Simulation summary

Calculations on Ruddlesden-Popper O₄Sr₂Zr (001) (space group I4/mmm, tetragonal) with r²SCAN yield a surface energy per unit area of 0.92 J m⁻².
Calculations on triclinic La₂Mo₂O₉ (011) (space group P1, triclinic) with r2SCAN+rVV10 yield a surface energy per unit area of 0.79 J m⁻².